DFT results

- monoclinic Sr-Mg-Y compound SrMg9Y2 (#12), Ca substitutional on Mg (CaMg) (site 2 of 3), 1 of 27 replaced: r²SCAN (remark: doubtful: it includes the strain energy of another functional's geometry) substitutional energy 0.5 eV
- MnAu3Cu4 (Pmma), Fe substituting for Mn, 1 in 4: PBEsol substitutional energy 0.4 eV
- Y2Pd4ZnSi3 (P-4m2), Au substituting for Zn, 1 in 4: PBEsol substitutional energy 0.7 eV
- MoReS3Te (Pm), Bi substituting for Mo (3-fold site), 1 in 4: r²SCAN (remark: doubtful: it includes the strain energy of another functional's geometry) substitutional energy 4.0 eV
- Ti3Nb3Al10 (Cmmm), Zr substituting for Nb (next to 12 Al), 1 in 6: r²SCAN substitutional energy -0.5 eV
- monoclinic Mn-Fe-Ni compound Mn4Fe3Ni5 (#8), Al substitutional on Ni (AlNi) (site 5 of 5), 1 of 15 replaced: PBEsol (remark: not the ground state; doubtful: the cells may be in different spin or electronic states, so their differences needn't come from the stated change) substitutional energy -1.6 eV
- orthorhombic gallium aluminum arsenide (Ga2AlAs3) (#20), Si substitutional on Ga (SiGa) (site 1 of 2), 1 of 8 replaced: r2SCAN+SOC (remark: doubtful) substitutional energy 1.7 eV
- M-NbYO4, In substitutional on Y (InY), 1 of 4 replaced: r²SCAN substitutional energy 6.3 eV
- trigonal palladium telluride (PdTe2) (#164), Re substitutional on Pd (RePd), 1 of 9 replaced: PBEsol substitutional energy 2.1 eV
- wurtzite-derived β-GaCuO2, S substitutional on O (SO) (site 2 of 2), 1 of 16 replaced: MACE-MPA-0+D3(BJ) (machine-learned potential) substitutional energy 1.4 eV
- tetragonal hafnium germanide (Hf2Ge) (#140), Ru substitutional on Hf (RuHf), 1 of 16 replaced: PBEsol substitutional energy 1.2 eV
- rhombohedral Sc8CAs3S3 (#166), Ge substitutional on As (GeAs), 1 of 6 replaced: r²SCAN substitutional energy 1.5 eV